Compound	Space group	System	Theory	Calculated smallest direct gap [eV]
Sr4CaTe5	R-3m	on the lattice of Ba4CaTe5	HSE06	3.044